{"formula": "2H-WS₂", "sg": "P6₃/mmc, #194", "case": "lead atom occupying a tungsten lattice site (PbW)", "xc": "HSE06", "remark": "a lower state may be missing", "q_max (stable charge states) [e]": 0.00}
{"formula": "3C-SiC", "sg": "F-43m", "case": "Ga on C's site", "xc": "HSE06", "remark": "a charge may not be stable; not checked against measurements", "q_max (stable charge states) [e]": 3}
{"formula": "diamond cubic Si", "sg": "Fd3̄m, #227", "case": "iridium at a substitutional site (IrSi)", "xc": "HSE06", "q_max (stable charge states) [e]": 1, "lowest stable defect charge state [e]": -1}
{"formula": "zinc-blende Ge₀.₅Si₀.₅", "sg": "F4̄3m, #216", "case": "bismuth atom occupying a germanium lattice site (BiGe)", "xc": "HSE06", "remark": "this method missed its lab check", "q_max (stable charge states) [e]": 1, "lowest stable defect charge state [e]": 0.00}
{"formula": "anatase TiO₂", "case": "antimony atom occupying a titanium lattice site (SbTi)", "xc": "r2SCAN with HSE06 band edges", "remark": "this method missed its lab check", "q_max (stable charge states) [e]": 1, "lowest stable defect charge state [e]": 0.00}
{"formula": "ordered GeSe₀.₇₅S₀.₂₅", "sg": "P1̄, #2", "case": "arsenic atom occupying a sulfur lattice site (AsS), ordered alloy", "xc": "r2SCAN+rVV10 with HSE06 band edges", "remark": "this method missed its lab check", "q_max (stable charge states) [e]": 0.00, "lowest stable defect charge state [e]": -1}
{"formula": "rhombohedral MoS₂", "case": "boron at an interstitial site (Bᵢ)", "xc": "HSE06", "remark": "a lower state may be missing; this method missed its lab check", "q_max (stable charge states) [e]": 1, "lowest stable defect charge state [e]": -1}
{"formula": "Zn₂SnO₄", "sg": "P4₁22, #91", "case": "chlorine at an interstitial site (Clᵢ)", "xc": "r2SCAN with HSE06 band edges", "remark": "a lower state may be missing", "q_max (stable charge states) [e]": 1, "lowest stable defect charge state [e]": -1}
{"formula": "MgAl2O4 spinel", "sg": "Fd-3m", "case": "Mo on Mg's site", "xc": "DD-RSH-CAM", "q_max (stable charge states) [e]": 4, "lowest stable defect charge state [e]": -2}
{"formula": "wurtzite CdS", "sg": "P63mc", "case": "interstitial W", "xc": "r2SCAN+rVV10 with HSE06 band edges", "remark": "a lower state may be missing; a further charge may be stable", "q_max (stable charge states) [e]": 3, "lowest stable defect charge state [e]": 0.00}
{"formula": "zinc-blende ZnSe", "case": "sodium at an interstitial site (Naᵢ)", "xc": "r2SCAN with HSE06 band edges", "remark": "a lower state may be missing", "q_max (stable charge states) [e]": 1, "lowest stable defect charge state [e]": 0.00}
{"formula": "wurtzite CdSe", "sg": "P63mc", "case": "La on Cd's site", "xc": "HSE06", "remark": "a further charge may be stable; this method missed its lab check", "q_max (stable charge states) [e]": 1, "lowest stable defect charge state [e]": 0.00}
{"formula": "β-Si₃N₄", "case": "chromium at an interstitial site (Crᵢ)", "xc": "r2SCAN with HSE06 band edges", "remark": "a lower state may be missing; a charge may not be stable; the carriers may be the host's own; a further charge may be stable", "q_max (stable charge states) [e]": 3}
{"formula": "cubic SrTiO₃", "case": "aluminum atom occupying a strontium lattice site (AlSr)", "xc": "r2SCAN with HSE06 band edges", "remark": "this method missed its lab check", "q_max (stable charge states) [e]": 1, "lowest stable defect charge state [e]": 0.00}
{"formula": "hexagonal GaN", "case": "manganese atom occupying a gallium lattice site (MnGa)", "xc": "DD-RSH-CAM", "remark": "a charge may not be stable; this method missed its lab check", "q_max (stable charge states) [e]": 2}
{"formula": "diamond-cubic Ge", "sg": "Fd-3m", "case": "N on Ge's site", "xc": "DD-RSH-CAM", "remark": "a further charge may be stable; this method missed its lab check", "q_max (stable charge states) [e]": 0.00, "lowest stable defect charge state [e]": -1}
{"formula": "wurtzite InN", "case": "zinc atom occupying an indium lattice site (ZnIn)", "xc": "DD-RSH-CAM", "remark": "this method missed its lab check", "q_max (stable charge states) [e]": 0.00, "lowest stable defect charge state [e]": -1}
{"formula": "ordered Sc₀.₁₂₅Al₀.₈₇₅N", "sg": "Cm, #8", "case": "phosphorus atom occupying an aluminum lattice site (PAl), ordered alloy, Wyckoff position 2a, coordinated by 4 N at an average distance of 1.91 Å", "xc": "r2SCAN with HSE06 band edges", "remark": "a further charge may be stable", "q_max (stable charge states) [e]": 2}
{"formula": "GaAl7N8", "sg": "Cm", "case": "Ru on Ga's site, an ordered alloy", "xc": "DD-RSH-CAM", "q_max (stable charge states) [e]": 3, "lowest stable defect charge state [e]": -2}
{"formula": "alpha-Ga2O3", "sg": "R-3c", "case": "interstitial P", "xc": "HSE06", "remark": "a lower state may be missing; this method missed its lab check", "q_max (stable charge states) [e]": 5, "lowest stable defect charge state [e]": 0.00}
{"formula": "hexagonal La₂O₃", "sg": "P3̄m1, #164", "case": "boron atom occupying an oxygen lattice site (BO), lattice site of multiplicity 1 and Wyckoff letter a, bonded to 6 La and 6 O, bond lengths averaging 2.94 Å", "xc": "HSE06", "remark": "a further charge may be stable", "q_max (stable charge states) [e]": 5, "lowest stable defect charge state [e]": -3}
{"formula": "c-In₂O₃", "case": "germanium atom occupying an indium lattice site (GeIn), site 8a, first coordination shell 6 × O, average site–O distance 2.18 Å", "xc": "DD-RSH-CAM", "remark": "a further charge may be stable; this method missed its lab check", "q_max (stable charge states) [e]": 1, "lowest stable defect charge state [e]": 0.00}
{"formula": "ordered In₀.₁₂₅Al₀.₈₇₅N", "sg": "Cm, #8", "case": "antimony atom occupying an indium lattice site (SbIn), ordered alloy", "xc": "r2SCAN with HSE06 band edges", "q_max (stable charge states) [e]": 2, "lowest stable defect charge state [e]": 0.00}
{"formula": "alpha-GeSe", "case": "zirconium atom occupying a germanium lattice site (ZrGe)", "xc": "r2SCAN+rVV10 with HSE06 band edges", "remark": "a further charge may be stable", "q_max (stable charge states) [e]": 2, "lowest stable defect charge state [e]": 0.00}
{"formula": "2H-WSe₂", "case": "cobalt atom occupying a tungsten lattice site (CoW)", "xc": "DD-RSH-CAM", "remark": "this method missed its lab check", "q_max (stable charge states) [e]": 0.00, "lowest stable defect charge state [e]": -2}
{"formula": "In3AlAs4", "sg": "P-43m", "case": "Ni on Al's site, an ordered alloy", "xc": "DD-RSH-CAM", "remark": "this method missed its lab check", "q_max (stable charge states) [e]": 0.00, "lowest stable defect charge state [e]": -1}
{"formula": "rutile MgF2", "sg": "P42/mnm", "case": "interstitial Si", "xc": "r2SCAN with HSE06 band edges", "remark": "a lower state may be missing", "q_max (stable charge states) [e]": 4}
{"formula": "zinc-blende BAs", "case": "tungsten at an interstitial site (Wᵢ)", "xc": "HSE06", "remark": "a lower state may be missing; a charge may not be stable; this method missed its lab check", "q_max (stable charge states) [e]": 2}
{"formula": "zinc-blende InP", "sg": "F-43m", "case": "Ge on P's site", "xc": "HSE06", "remark": "not checked against measurements", "q_max (stable charge states) [e]": 0.00, "lowest stable defect charge state [e]": -1}
{"formula": "AlSb", "sg": "F4̄3m, #216", "case": "magnesium atom occupying an aluminum lattice site (MgAl)", "xc": "HSE06", "remark": "not checked against measurements", "q_max (stable charge states) [e]": 0.00, "lowest stable defect charge state [e]": -1}
{"formula": "polar orthorhombic ZrO₂", "case": "silicon atom occupying a zirconium lattice site (SiZr)", "xc": "r2SCAN with HSE06 band edges", "remark": "a further charge may be stable", "q_max (stable charge states) [e]": 0.00, "lowest stable defect charge state [e]": -2}
{"formula": "rhombohedral BaTiO3", "sg": "R3m", "case": "interstitial C", "xc": "DD-RSH-CAM", "remark": "a lower state may be missing; this method missed its lab check", "q_max (stable charge states) [e]": 4, "lowest stable defect charge state [e]": -2}